{"formula": "Zr16TlPbC8Te6", "sg": "Amm2", "xc": "DFT (PBEsol)", "calculated band gap [eV]": 0.00}